With PBE0@PBE, we obtain for a free-standing 2D crystal of Pb2SSe (remark: doubtful) an electron affinity χ of 2.6 eV.

Calculations on Ni4Ti3Al [Im-3m] with MACE-MPA-0 (machine-learned potential) yield a lowest optical phonon frequency at Γ (imaginary shown as negative) of -65.27 1/cm.

With PBEsol, we obtain for a sheet of Ge2SSe (-1% biaxial strain in its plane) a calculated min. direct gap of 0.995 eV.

Calculations on C [Fd-3m] (+2% biaxial strain in the (001) plane, other dimensions held) with GFN1-xTB (tight binding) yield a strain-induced change in total energy of 17.73 meV atom⁻¹ and a direction-averaged in-plane stress σip (positive for tension) of 24.53 GPa.

With LDA+SOC, we obtain for a free-standing 2D crystal of MoReS2Se2 an average DOS within approximately ±0.2 eV of the Fermi level of 0.520 states/eV per atom.

With PBE, we obtain for Nb3Co3C [Fd-3m, #227] a largest on-site spin moment of 0.970 μ_B.

Calculations on TaGe [I-4m2, #119] (in the GaGe lattice) with PBE yield an average DOS within approximately ±0.2 eV of the Fermi level of 0.640 states/eV per atom.

Calculations on InAl2GaO6 [R3] with HSE06 yield a calculated min. direct gap of 5.160 eV.

With PET-OMat-S (machine-learned potential), we obtain for TaNbRu2 [P4mm] (remark: without LO-TO splitting) a highest optical phonon frequency at Γ of 205 1/cm.

Calculations on Mg2AsCl [R3m, #160] (biaxial ε∥ = -3%, (0001) plane) with HSE06 yield a calculated energy band gap of 0.5 eV.

With PBEsol, we obtain for TiAl [P4/nmm, #129] (+2% [110] uniaxial strain) an average transverse strain of -0.752 %.

Calculations on Zr4GaAlC2 [P-6m2] with SevenNet-0 (machine-learned potential) yield a lowest optical phonon frequency at Γ (imaginary shown as negative) of 48.86 1/cm.

Calculations on GdScO3 [P3m1, #156] with LDA yield a largest on-site spin moment of 6.873 μ_B.

With revPBE, we obtain for tetragonal ZrO2 (biaxial ε∥ = -0.5%, (001) plane) a calculated min. direct gap of 4.216 eV. Experimentally, ZrO2 (tetragonal, P42/nmc) has a smallest direct gap of 5.87 eV (film, nanostructure, 5 nm layers in Al2O3 nanolaminate, Al2O3 absorption subtracted, optical transmission and reflection).

Calculations on CaGaN [P4/nmm, #129] (biaxial ε∥ = +0.8%, (001) plane) with PET-OMAD-S (machine-learned potential) yield a strain-induced change in total energy of 1.020 meV atom⁻¹ and a direction-averaged in-plane stress σip (positive for tension) of 1.297 GPa.

With PBEsol, we obtain for L12 AuAg3 [Pm-3m] an average DOS within approximately ±0.2 eV of the Fermi level of 0.307 states/eV per atom, a Hill-averaged shear modulus GH of 35.77 GPa, a VRH-averaged elastic modulus E of 98.41 GPa, an elastic stiffness constant C11 of 158.7 GPa, an elastic stiffness constant C12 of 118.3 GPa and an elastic stiffness constant C44 of 52.42 GPa.